{"formula": "(001)-oriented YWN₃ surface", "sg": "#63", "case": "12.0 Å thick", "xc": "HSE06 hybrid DFT", "γ_surf [J/m²]": 1.1}
{"formula": "(110)-oriented NbMnFeAl surface", "sg": "#216", "case": "6.2 Å thick", "xc": "DFT (PBEsol)", "γ_surf [J/m²]": 2.6}
{"formula": "(001)-oriented LaSn surface", "sg": "#63", "case": "13.2 Å thick", "xc": "HSE06 hybrid DFT", "remark": "doubtful: it includes the strain energy of another functional's geometry", "γ_surf [J/m²]": 0.8}
{"formula": "(110)-oriented TaRu₅Si₄ surface", "sg": "#123", "case": "8.2 Å thick", "xc": "vdW-DF-C09", "remark": "doubtful: it includes the strain energy of another functional's geometry", "γ_surf [J/m²]": 2.6}